Computed values

Y3InC (Pm-3m)
functional: DFT-r2SCAN
majority-minus-minority spin polarisation of the current: 0.0 %